DFT results

Within PBE0, P_C (4-fold site) in Al6 C3 N2 [R-3m] (on 1 of 12 sublattice sites) (remark: doubtful) is found to have a computed widest gap near the Fermi level of 0.525 eV, a net spin moment of the cell of 0.500 μB and a largest spin moment on one atom of 0.016 μB.

Within DFT (LDA), Al3 Ti4 [Cmmm] is found to have a density of states within about 0.4 eV of the Fermi level of 0.696 states/eV per atom.

Pb_Al (site 1 of 2) in Al2 Ca1 O4 [P21/m] (on 1 of 8 sublattice sites) was studied in CAM-B3LYP, where its computed gap between filled and empty levels equals 4.025 eV, its net spin moment of the cell equals 1 μB and its largest spin moment on one atom equals 0.274 μB.

Within DFT (r2SCAN), the (100) face of In1 Pt1 Rh2 [I4/mmm] (film thickness 6.0 Å) is found to have a density of states within about 0.2 eV of the Fermi level of 1.171 states/eV per atom.